Calculated properties

* amorphous oxide of In and Ga in the atomic ratio 1:5, Ga atom (bonded to 5 O; 3.91 Å from the defect) at an O vacancy with one H 2.8 Å away (charge -1; as H on metal; the missing O was bonded to 3 Ga; the metals nearest to the vacant site are Ga at 1.5 Å, Ga at 1.7 Å, Ga at 2.2 Å, Ga at 3.2 Å and Ga at 3.3 Å): HSE06 on r²SCAN geometries (remark: such values missed their lab check; a learned potential made the glass; metals trap two of the electrons, and in HSE06 such forms are almost never as stable as charge +1) ⁷¹Ga QCC (C_Q) 9.2 MHz
* amorphous In-Ga-Zn oxide (In:Ga:Zn = 1:4:1), Ga atom (bonded to 5 O; 2.97 Å from the defect) at interstitial H (charge -1; as H on metal; nearest metals Ga at 1.7 Å, Zn at 1.8 Å, Ga at 2.8 Å, Ga at 3.0 Å and Ga at 3.1 Å): LAK on r²SCAN geometries (remark: such values missed their lab check; a learned potential made the glass; usually not the lowest form at this charge) ⁷¹Ga QCC (C_Q) 15.2 MHz
* am-Ga2O3, Ga atom (bonded to 4 O; 3.40 Å from the defect) at interstitial H (charge -1; as a hydroxyl; nearest metals Ga at 2.5 Å, Ga at 2.6 Å, Ga at 2.9 Å, Ga at 3.2 Å and Ga at 3.2 Å): DFT-r2SCAN (remark: such values missed their lab check; a learned potential made the glass; it may ionize in a larger cell; metals trap two of the electrons) ⁷¹Ga QCC (C_Q) -17.7 MHz, quadrupolar asymmetry 0.87
* amorphous In-Ga-Zn oxide (In:Ga:Zn = 2:1:3), Ga atom (bonded to 4 O; 3.15 Å from the defect) at an O vacancy holding one H (charge -1; as H on metal; the missing O was bonded to 2 In, 1 Ga and 1 Zn; nearest metals In at 2.0 Å, In at 2.2 Å, Zn at 2.5 Å, Ga at 3.0 Å and Zn at 3.1 Å): HSE06 on r²SCAN geometries (remark: such values missed their lab check; a learned potential made the glass; metals trap two of the electrons, and in HSE06 such forms are almost never as stable as charge +1) ⁷¹Ga QCC (C_Q) 19.7 MHz